We ran rev-vdW-DF2 on Mo(NH2)(HF)F2_ads → Mo(NH2)F2_ads + HF_ads on Mo2N(001) (β phase, Mo/N surface termination) and found that its r(Mo···F) of the scissile bond in the transition structure is 3.30 angstrom, its imaginary frequency of the transition state (magnitude, rigid slab) is 44 1/cm, its net adsorbate charge at the transition state from Bader analysis is -0.99 e and its zero-point energy contribution to the forward activation barrier is -0.01 eV.